Simulation summary

| Compound | Space group | System | Theory | Remark | Substitutional energy [eV] |
|---|---|---|---|---|---|
| wurtzite zinc(II) selenide | P63mc, hexagonal | P on the Se site, biaxial ε∥ = +2% on (0001), doping level 1/18 | DFT (PBE) | - | 1.92 |
| KLiTe | P4/nmm | Cd substituting for Li, under +1.5% of biaxial strain in the (001) plane, 1 in 8 | DFT (PBEsol) | - | 2.19 |
| AlIn2Ga2P5 | I-4m2, tetragonal | Ge on the P site (next to 4 In), substitution level 1/25 | DFT (r2SCAN) | doubtful: it includes the strain energy of another functional's geometry | 1.87 |
| Sc4InAl2GaN8 | P2/m, monoclinic | Ge on the Al site, substitution level 1/4 | PET-OMAD-S (machine-learned potential) | - | 2.79 |
| ordered Ge0.4Si0.6 | P-1, triclinic | As on the Si site (next to 3 Ge and 1 Si), substitution level 1/18 | DFT (PBEsol) | - | 0.51 |
| InGa3Se2S2 | P3m1, trigonal | Pb on the In site, substitution level 1/4 | PET-OMat-S+D3(BJ) (machine-learned potential) | - | 1.29 |
| ScInAlN3 | P3m1, trigonal | Sn on the In site, substitution level 1/4 | MACE-MPA-0 (machine-learned potential) | - | 0.68 |
| GaAlPAs | R3m, rhombohedral | Sn on the Al site, substitution level 1/7 | DFT (r2SCAN) | - | 2.36 |
| InBNSb | R3m, rhombohedral | O on the N site, substitution level 1/7 | DFT (r2SCAN) | - | -1.58 |
| TaSiC2 | P63mc, hexagonal | As on the C site (next to 3 Si and 1 Ta), substitution level 1/16 | DFT (PBE) | - | 0.96 |
| ScAl3C3 | P63/mmc, hexagonal | Sn on the Al site (4-fold site), substitution level 1/18 | optB88-vdW | doubtful: it includes the strain energy of another functional's geometry | 3.33 |
| ScGaAlInO6 | R3, rhombohedral | Zn on the Al site, substitution level 1/4 | MACE-MPA-0 (machine-learned potential) | - | 4.91 |